[GGA-PBEsol] Ru in No. 194, random distribution of Ag on the Ru sublattice, c = 3.1/100 per lattice site: typical spacing from one silver atom to the closest other silver atom = 3.71 Å, typical shortest Ag–Ru distance for each Ag atom = 2.68 Å, typical spacing from one ruthenium atom to the closest other ruthenium atom = 2.60 Å